{"formula": "CsCl-type argentous fluoride", "case": "holes", "xc": "r2SCAN+SOC", "remark": "The undoped crystal's own electrons and holes change the coefficient by 10 μV/K or more up to 10²¹ per cm³ at 300 K, up to 10²¹ at 600 K and up to 10²¹ at 900 K, and the second set's often at heavier doping and lower temperature too. Those values, of which some even have their sign reversed, hang on the overlap, and on giving electrons and holes the same relaxation time. r2SCAN can close a real gap. HSE06 gives these bands a gap of 1.18 eV", "Seebeck coefficient S at T = 600 K and doping concentration 1e+18 cm⁻³ [μV K⁻¹]": -33, "Seebeck coefficient S at T = 600 K and doping concentration 1e+19 cm⁻³ [μV K⁻¹]": -31, "Seebeck coefficient S at T = 600 K and doping concentration 1e+20 cm⁻³ [μV K⁻¹]": -2, "Seebeck coefficient S at T = 600 K and doping concentration 1e+21 cm⁻³ [μV K⁻¹]": 157}
{"formula": "Rh3InPbS2", "sg": "R-3m", "case": "electrons", "xc": "r2SCAN+SOC", "remark": "The undoped crystal's own electrons and holes change the coefficient by 10 μV/K or more up to 10²¹ per cm³ at 300 K, up to 10²¹ at 600 K and up to 10²¹ at 900 K, and the second set's often at heavier doping and lower temperature too. Those values hang on the overlap, and on giving electrons and holes the same relaxation time. r2SCAN can close a real gap. HSE06 gives these bands no gap", "Seebeck coefficient S at T = 600 K and doping concentration 1e+18 cm⁻³ [μV K⁻¹]": -12, "Seebeck coefficient S at T = 600 K and doping concentration 1e+19 cm⁻³ [μV K⁻¹]": -12, "Seebeck coefficient S at T = 600 K and doping concentration 1e+20 cm⁻³ [μV K⁻¹]": -14, "Seebeck coefficient S at T = 600 K and doping concentration 1e+21 cm⁻³ [μV K⁻¹]": -25}
{"formula": "diantimony trisulfide", "sg": "P21/m", "case": "holes", "xc": "r2SCAN+SOC", "remark": "The undoped crystal's own electrons and holes change the coefficient by 10 μV/K or more up to 10¹⁸ per cm³ at 900 K, and the second set's often at heavier doping and lower temperature too. Those values hang on the gap, and on giving electrons and holes the same relaxation time. r2SCAN usually makes a gap too narrow. HSE06 gives these bands a gap of 1.41 eV", "Seebeck coefficient S at T = 600 K and doping concentration 1e+18 cm⁻³ [μV K⁻¹]": 623, "Seebeck coefficient S at T = 600 K and doping concentration 1e+19 cm⁻³ [μV K⁻¹]": 426, "Seebeck coefficient S at T = 600 K and doping concentration 1e+20 cm⁻³ [μV K⁻¹]": 238, "Seebeck coefficient S at T = 600 K and doping concentration 1e+21 cm⁻³ [μV K⁻¹]": 102}
{"formula": "Ag2CdSnTe3S", "sg": "Cm", "case": "electrons", "xc": "HSE06+SOC", "Seebeck coefficient S at T = 600 K and doping concentration 1e+18 cm⁻³ [μV K⁻¹]": -314, "Seebeck coefficient S at T = 600 K and doping concentration 1e+19 cm⁻³ [μV K⁻¹]": -152, "Seebeck coefficient S at T = 600 K and doping concentration 1e+20 cm⁻³ [μV K⁻¹]": -87}
{"formula": "tungstia", "sg": "Pbcm", "case": "holes", "xc": "r2SCAN+SOC", "Seebeck coefficient S at T = 600 K and doping concentration 1e+18 cm⁻³ [μV K⁻¹]": 748, "Seebeck coefficient S at T = 600 K and doping concentration 1e+19 cm⁻³ [μV K⁻¹]": 549, "Seebeck coefficient S at T = 600 K and doping concentration 1e+20 cm⁻³ [μV K⁻¹]": 352, "Seebeck coefficient S at T = 600 K and doping concentration 1e+21 cm⁻³ [μV K⁻¹]": 168}
{"formula": "BaCa6O(PO4)4", "sg": "R-3m", "case": "holes", "xc": "r2SCAN+SOC", "remark": "The holes are so heavy that they may hop rather than move in bands, which the calculation assumes", "Seebeck coefficient S at T = 600 K and doping concentration 1e+18 cm⁻³ [μV K⁻¹]": 818, "Seebeck coefficient S at T = 600 K and doping concentration 1e+19 cm⁻³ [μV K⁻¹]": 620, "Seebeck coefficient S at T = 600 K and doping concentration 1e+20 cm⁻³ [μV K⁻¹]": 421, "Seebeck coefficient S at T = 600 K and doping concentration 1e+21 cm⁻³ [μV K⁻¹]": 216}
{"formula": "Ca2ZnSbN", "sg": "P4/mmm", "case": "electrons", "xc": "r2SCAN+SOC", "remark": "The undoped crystal's own electrons and holes change the coefficient by 10 μV/K or more up to 10²⁰ per cm³ at 300 K, up to 10²⁰ at 600 K and up to 10²¹ at 900 K, and the second set's often at heavier doping and lower temperature too. Those values, of which some even have their sign reversed, hang on the overlap, and on giving electrons and holes the same relaxation time. r2SCAN can close a real gap. HSE06 gives these bands no gap", "Seebeck coefficient S at T = 600 K and doping concentration 1e+18 cm⁻³ [μV K⁻¹]": 24, "Seebeck coefficient S at T = 600 K and doping concentration 1e+19 cm⁻³ [μV K⁻¹]": 24, "Seebeck coefficient S at T = 600 K and doping concentration 1e+20 cm⁻³ [μV K⁻¹]": 21, "Seebeck coefficient S at T = 600 K and doping concentration 1e+21 cm⁻³ [μV K⁻¹]": -38}
{"formula": "dolomite-type barium titanium borate", "sg": "R-3", "case": "electrons", "xc": "HSE06+SOC", "Seebeck coefficient S at T = 600 K and doping concentration 1e+18 cm⁻³ [μV K⁻¹]": -722, "Seebeck coefficient S at T = 600 K and doping concentration 1e+19 cm⁻³ [μV K⁻¹]": -524, "Seebeck coefficient S at T = 600 K and doping concentration 1e+20 cm⁻³ [μV K⁻¹]": -326, "Seebeck coefficient S at T = 600 K and doping concentration 1e+21 cm⁻³ [μV K⁻¹]": -138}
{"formula": "Hg2OCl", "sg": "C2/c", "case": "holes", "xc": "HSE06+SOC", "Seebeck coefficient S at T = 600 K and doping concentration 1e+18 cm⁻³ [μV K⁻¹]": 690, "Seebeck coefficient S at T = 600 K and doping concentration 1e+19 cm⁻³ [μV K⁻¹]": 492, "Seebeck coefficient S at T = 600 K and doping concentration 1e+20 cm⁻³ [μV K⁻¹]": 298, "Seebeck coefficient S at T = 600 K and doping concentration 1e+21 cm⁻³ [μV K⁻¹]": 120}
{"formula": "β-LiAsSe2", "case": "holes", "xc": "r2SCAN+SOC", "remark": "The undoped crystal's own electrons and holes change the coefficient by 10 μV/K or more up to 10¹⁹ per cm³ at 900 K, and the second set's often at heavier doping and lower temperature too. Those values, of which some even have their sign reversed, hang on the gap, and on giving electrons and holes the same relaxation time. r2SCAN usually makes a gap too narrow. HSE06 gives these bands a gap of 1.21 eV", "Seebeck coefficient S at T = 600 K and doping concentration 1e+18 cm⁻³ [μV K⁻¹]": 682, "Seebeck coefficient S at T = 600 K and doping concentration 1e+19 cm⁻³ [μV K⁻¹]": 488, "Seebeck coefficient S at T = 600 K and doping concentration 1e+20 cm⁻³ [μV K⁻¹]": 295, "Seebeck coefficient S at T = 600 K and doping concentration 1e+21 cm⁻³ [μV K⁻¹]": 132}
{"formula": "BiTaF8", "sg": "P21/m", "case": "electrons", "xc": "HSE06+SOC", "Seebeck coefficient S at T = 600 K and doping concentration 1e+18 cm⁻³ [μV K⁻¹]": -724, "Seebeck coefficient S at T = 600 K and doping concentration 1e+19 cm⁻³ [μV K⁻¹]": -526, "Seebeck coefficient S at T = 600 K and doping concentration 1e+20 cm⁻³ [μV K⁻¹]": -328, "Seebeck coefficient S at T = 600 K and doping concentration 1e+21 cm⁻³ [μV K⁻¹]": -137}
{"formula": "YScO3", "sg": "Imma", "case": "electrons", "xc": "r2SCAN+SOC", "Seebeck coefficient S at T = 600 K and doping concentration 1e+18 cm⁻³ [μV K⁻¹]": -563, "Seebeck coefficient S at T = 600 K and doping concentration 1e+19 cm⁻³ [μV K⁻¹]": -367, "Seebeck coefficient S at T = 600 K and doping concentration 1e+20 cm⁻³ [μV K⁻¹]": -186, "Seebeck coefficient S at T = 600 K and doping concentration 1e+21 cm⁻³ [μV K⁻¹]": -90}
{"formula": "BaHf(AsO4)2", "sg": "C2/m", "case": "electrons", "xc": "r2SCAN+SOC", "Seebeck coefficient S at T = 600 K and doping concentration 1e+18 cm⁻³ [μV K⁻¹]": -637, "Seebeck coefficient S at T = 600 K and doping concentration 1e+19 cm⁻³ [μV K⁻¹]": -439, "Seebeck coefficient S at T = 600 K and doping concentration 1e+20 cm⁻³ [μV K⁻¹]": -245, "Seebeck coefficient S at T = 600 K and doping concentration 1e+21 cm⁻³ [μV K⁻¹]": -74}
{"formula": "caesium iodate", "sg": "R3m", "case": "electrons", "xc": "HSE06+SOC", "Seebeck coefficient S at T = 600 K and doping concentration 1e+18 cm⁻³ [μV K⁻¹]": -531, "Seebeck coefficient S at T = 600 K and doping concentration 1e+19 cm⁻³ [μV K⁻¹]": -334, "Seebeck coefficient S at T = 600 K and doping concentration 1e+20 cm⁻³ [μV K⁻¹]": -153, "Seebeck coefficient S at T = 600 K and doping concentration 1e+21 cm⁻³ [μV K⁻¹]": -63}
{"formula": "K2NiF4-type barium orthoplumbate", "case": "electrons", "xc": "HSE06+SOC", "Seebeck coefficient S at T = 600 K and doping concentration 1e+18 cm⁻³ [μV K⁻¹]": -476, "Seebeck coefficient S at T = 600 K and doping concentration 1e+19 cm⁻³ [μV K⁻¹]": -281, "Seebeck coefficient S at T = 600 K and doping concentration 1e+20 cm⁻³ [μV K⁻¹]": -114}
{"formula": "LaGa3(BO3)4", "sg": "R32", "case": "electrons", "xc": "r2SCAN+SOC", "Seebeck coefficient S at T = 600 K and doping concentration 1e+18 cm⁻³ [μV K⁻¹]": -709, "Seebeck coefficient S at T = 600 K and doping concentration 1e+19 cm⁻³ [μV K⁻¹]": -511, "Seebeck coefficient S at T = 600 K and doping concentration 1e+20 cm⁻³ [μV K⁻¹]": -314, "Seebeck coefficient S at T = 600 K and doping concentration 1e+21 cm⁻³ [μV K⁻¹]": -125}